Simulation summary

crystal, system, method, remark, initial-state part of the Ti 2p3/2 shift (relative to the substrate's own line) [eV]
clean anatase TiO2(101) surface, "surface Ti atom (bonded to 5 O, and to C of the adsorbate; 0.7 Å below the adsorbate-free surface's top heavy atom) beside intact adsorbed pyrrole, 0.86 nm⁻² coverage", r2SCAN ΔSCF on r2SCAN+rVV10 geometries, less sure for a transition metal in a compound, -0.19